Compound	Case	Method	Remark	Specific resistance added to the clean boundary's [fΩ m²]	Specific resistance [fΩ m²]	Mean electron reflection probability [%]	Landauer conductance per area [×10¹⁵ S/m²]
Cl impurity in a Σ7 [-111](321) symmetric tilt boundary of BCC Mo	interstitial segregant, 5.38 atoms/nm² of boundary	r2SCAN + Landauer transport	this method missed its lab check on pure metals' clean boundaries; the solute changed the boundary's structure; may not be converged	0.34	1.11	56.9	0.5138
Mn-decorated Σ9 (221)[1-10] symmetric tilt grain boundary in fcc Cu	substitutional at Cu site, 5.21 solute atoms/nm²	LDA + Landauer transport	the same calculation in r2SCAN missed its lab check on pure metals' clean boundaries; what a magnetic solute adds depends strongly on the functional; may not be converged	0.155	0.398	31.2	0.7849